Crystal, Space group, Case, Method, Calculated minimum vertical band gap [eV]
LaAlTeSe, Pm, -2.25% uniaxial strain along [010], MVS, 1.143
triclinic C₂Cl₁₆Si₆, #2, at 3 GPa, MS-PBEl, 4.974